Computed values

crystal  symmetry  case  functional  calculated band gap [eV]  lab value
CuPt-ordered In₀.₅Al₀.₅P  R3m, rhombohedral  -  r2SCAN  1.68  In0.5Al0.5P (alloy, F-43m): smallest direct gap 2.61 eV (film, 6e+17 carriers per cm³, p-type cladding layer in laser structure, photoreflectance)
bcc Ba  -  pressurized to 4.5 GPa  revTPSS  0.00  Ba (bcc, Im-3m) at ambient pressure: band gap 0 eV (a metal, no gap)